According to PET-OMat-S (machine-learned potential), Sr2MnSnO6 (I4/m) (-1.2% biaxial strain in the (001) plane) has a minimum optical phonon frequency ω_min at the Γ point (imaginary modes negative) of 54.72 cm⁻¹.
At the r2SCAN level, HfTiNbSn (P4mm) shows a minimum optical phonon frequency ω_min at the Γ point (imaginary modes negative) of 123.9 cm⁻¹.
According to PBEsol, SrGaAlTe4 (P4/nbm) has a minimum optical phonon frequency ω_min at the Γ point (imaginary modes negative) of 39.87 cm⁻¹.
At the r2SCAN level, Mn2GaGe (Fm-3m) shows a minimum optical phonon frequency ω_min at the Γ point (imaginary modes negative) of 130.5 cm⁻¹.